HfO<sub>2</sub>, tetragonal, S.G. P42/nmc, cation sites 9.38% Y and 9.38% P, no applied stress, one SQS realization with cell contents Hf<sub>26</sub>Y<sub>3</sub>P<sub>3</sub>O<sub>64</sub> by HSE06 on r2SCAN+rVV10 geometries (remark: the same calculation in r2SCAN+rVV10 missed its lab check; the tetragonal cell is distorted, and is tetragonal only on average) => relative energy (monoclinic phase = 0) -36.0 meV per formula unit
the gas-phase dissociative electron attachment e⁻ + GeCl3(OEt) → GeCl2(OEt) + Cl⁻ by CCSD(T)//ωB97X-D3(BJ) (remark: not checked against measurements) => thermodynamic threshold energy at 0 K 0.44 eV
amorphous indium gallium oxide with an atomic In:Ga ratio of 1:2, O atom (bonded to 1 In and 2 Ga at 1.84 to 2.16 Å), pristine structure from quench run 8 by LAK on r2SCAN geometries (remark: such values missed their lab check; a learned potential made the glass) => ¹⁷O C_Q 5.08 MHz
Si<sub>2</sub>Cl<sub>6</sub> on hydroxylated wurtzite ZnO(0001) (5.6 bridging OH/nm²), intact molecule, surface coverage 0.92 nm^-2 by HSE06-D3//r2SCAN+rVV10 (remark: not checked against measurements; the slab has an unscreened polarization field; at best metastable, as a reacted form is lower in r2SCAN+rVV10; a bond of the surface opens) => E<sub>ads</sub> (negative for stable adsorption) -2.42 eV
chlorine impurity diffusion along the Σ7 [-111](321) STGB of FCC rhodium by RPBE (remark: the same calculation in r2SCAN missed its lab check) => substitutional Cl energy relative to the most stable Cl site there 0.00 eV, energy difference between the substitutional Cl–vacancy pair on Rh sites and the most stable state of Cl there 0.10 eV, relative energy of the Cl interstitial or interstitialcy, referenced to the most stable Cl state there 1.27 eV
Si, F–O complex (F<sub>i</sub>–O<sub>i</sub>), spin magnetic moments of 1 and 0 μB in charge states 0 and -1, respectively, metastable in charge state 0 by HISS + one-dimensional multiphonon theory with HSE06 coupling (remark: one charge is never the lowest (negative U); from an extrapolated curve; near or past the s-wave limit, so it only shows fast capture; such values missed their lab check badly, and real capture can be far faster) => direct non-radiative multiphonon capture cross-section for holes at 300 K, defect initially in charge state -1 8.1e-13 cm²
amorphous InGaZnO_x (In/Ga/Zn molar ratio 3/1/1), In atom (bonded to 5 O; 3.88 Å from the defect) at an O vacancy (charge 0; the missing O was bonded to 2 In and 1 Ga; nearest metals In at 1.4 Å, Ga at 1.8 Å, In at 2.9 Å, In at 3.3 Å and Zn at 3.5 Å) by r²SCAN (remark: not checked against measurements; a learned potential made the glass; includes a lasting rearrangement of the glass; with the core hole its sign may differ) => initial-state chemical shift of the In 1s binding energy from its mean in the defect-free film 0.10 eV, initial-state In 1s core-level binding energy shift relative to the same atom in the defect-free structure -0.06 eV
amorphous InGaZnO_x (In/Ga/Zn molar ratio 2/3/1), In atom (bonded to 5 O; 3.94 Å from the defect) at an O vacancy (charge +2; the missing O was bonded to 2 In, 1 Ga and 1 Zn; nearest metals In at 2.3 Å, Zn at 2.3 Å, In at 2.9 Å, Ga at 2.9 Å and Ga at 3.4 Å) by r²SCAN (remark: not checked against measurements; a learned potential made the glass; without the cell's charged background, about 0.2 eV higher per unit of positive charge; with the core hole its sign may differ) => initial-state chemical shift of the In 1s binding energy from its mean in the defect-free film 0.05 eV, initial-state In 1s core-level binding energy shift relative to the same atom in the defect-free structure 0.12 eV